Sm2SCl4 (311) surface (C2/c), terminated by half a layer of Cl, with half a layer of Cl and SCl beneath, from the bulk band edges by r²SCAN (remark: 4f levels left out) => electron affinity 3.4 eV
HgCdTe2 (R3m), (01-18) surface, ending in HgCdTe2 over HgCdTe2, from the bulk band edges by HSE06 => electron affinity 4.8 eV
huntite-type yttrium gallium borate (11-23) surface, O-terminated, with 2 O beneath, from the bulk band edges by HSE06 => electron affinity 1.6 eV
Sr3NiPtO6 (R-3c), (10-11) surface, ending in O over SrNi, from the bulk band edges by r2SCAN+U => electron affinity 1.4 eV
barium yttrium silver selenide BaYAgSe3 (P2_1/m), (100) surface plane, Ag-terminated, with Se beneath, from the bulk band edges by HSE06 => electron affinity 3.5 eV
Sc2CF2 (R-3m), (0001) surface, ending in F over Sc, from the bulk band edges by HSE06 => electron affinity 3.4 eV
copper indium disulfide (010) surface (Pna2_1), S-terminated, with CuIn beneath, from the bulk band edges by r²SCAN => electron affinity 4.7 eV; vs experimental value: CuInS2 (chalcopyrite, I-42d): electron affinity = 4.04 eV
copper cadmium gallium telluride CuCd2GaTe4 (I-42m), (101) surface plane, terminated by half a layer of Cu, with Te beneath, from the bulk band edges by r2SCAN+rVV10 => electron affinity 4.2 eV
ordered Cd0.5Zn0.5SiAs2 (001) surface (I-4), terminated by half a layer of As, with CdSi beneath, from the bulk band edges by HSE06 => electron affinity 3.9 eV
magnesium hexafluorostannate (10-14) surface (R-3), terminated by half a layer of F, with half a layer of F and MgSnF2 beneath, from the bulk band edges by HSE06 => electron affinity 4.8 eV
Sr2Fe3O3Se2 (110) surface (Pbam), SrSe-terminated, with O beneath, from the bulk band edges by r²SCAN => electron affinity 2.1 eV
Ge3TeSe2 (P3m1), (10-10) surface, ending in half a plane of GeSe over GeTe, from the bulk band edges by r2SCAN+rVV10 => electron affinity 4.3 eV
V2O5 (Pnma), (001) surface, ending in half a plane of O over O, O, V, 2 O, V, V, 2 O, V, O, O, 2 O and O, from the bulk band edges by HSE06 => electron affinity 6.2 eV; vs experimental value: V2O5 (Pmmn): electron affinity = 6.46 eV
rubidium gadolinium copper sulfide Rb2Gd4Cu4S9 (C2/m), (20-1) surface plane, S-terminated, with S and Cu beneath, from the bulk band edges by r²SCAN => electron affinity 4.0 eV
C8H2Mn2O6 (02-21) surface (R-3), terminated by half a layer of O, with O, half a layer of O, C, H, Mn, HO, Mn, HC, O, C, C2O2, 2 C, MnC, C, O, CO, 2 C, 2 C, CO, O, C, MnC, 2 C, C2O2, C, O, HC, Mn, HO, Mn, H, C, 2 O, O, O, 2 O and C beneath, from the bulk band edges by HSE06 => electron affinity 3.7 eV
CdSb-type zinc monoarsenide (010) surface, Zn-terminated, with As beneath, from the bulk band edges by r²SCAN => electron affinity 4.1 eV
thallium iron sulfide TlFe2S2 (Cmcm), (150) surface plane, S-terminated, with TlFe2 beneath, from the bulk band edges by HSE06 => electron affinity 3.2 eV
potassium copper zirconium selenide KCuZrSe3 (Cmcm), (001) surface plane, terminated by half a layer of KCuSe, with Se beneath, from the bulk band edges by r²SCAN => electron affinity 4.0 eV
CdSnSbP (001) surface (Cc), terminated by half a layer of SbP, with CdSn beneath, from the bulk band edges by r2SCAN+rVV10 => electron affinity 4.6 eV
LuWO4Cl (111) surface (P-1), LuO-terminated, with OCl beneath, from the bulk band edges by r²SCAN => electron affinity 3.2 eV
barium tetragermanate-type BaSi4O9 (10-10) surface (P321), O-terminated, with SiO beneath, from the bulk band edges by r²SCAN => electron affinity 2.9 eV
Cu3VSeS3 (10-11) surface (R3m), terminated by half a layer of Cu, with 2 S beneath, from the bulk band edges by r²SCAN => electron affinity 3.4 eV
SrZrF6 (Cmme), (111) surface, ending in F over F and ZrF, from the bulk band edges by r²SCAN => electron affinity 2.3 eV
ordered Sr0.5Ca1.5Sn (011) surface (Pmc2_1), SrSn-terminated, with Ca beneath, from the bulk band edges by r²SCAN => electron affinity 2.6 eV
ordered CuGa0.5Al0.5Se2 (101) surface (I-4), Cu-terminated, with Se, Cu, Se and Al beneath, from the bulk band edges by HSE06 => electron affinity 3.9 eV
CdIn4As4S (01-120) surface (R3m), CdIn4As4S-terminated, with CdIn4As4S beneath, from the bulk band edges by r2SCAN+rVV10 => electron affinity 5.0 eV
T-yttrium orthotantalate (112) surface, O-terminated, with 2 O beneath, from the bulk band edges by r²SCAN => electron affinity 2.9 eV
barium bismuth oxide BaBi2O6 (Fddd), (111) surface plane, O-terminated, with O, Ba and O beneath, from the bulk band edges by HSE06 => electron affinity 5.5 eV
gallium sesquisulfide (110) surface (Imm2), S-terminated, with Ga beneath, from the bulk band edges by r²SCAN => electron affinity 4.4 eV
BaLaBS4 (110) surface (P2_1/m), B-terminated, with half a layer of S and S beneath, from the bulk band edges by r²SCAN => electron affinity 3.5 eV
barium yttrium tungsten oxide Ba3Y2WO9 (P-3m1), (01-11) surface plane, Y2WO6-terminated, with O beneath, from the bulk band edges by r²SCAN => electron affinity 2.0 eV
silver copper indium telluride AgCuIn2Te4 (I-4), (101) surface plane, Ag-terminated, with Te beneath, from the bulk band edges by HSE06 => electron affinity 4.3 eV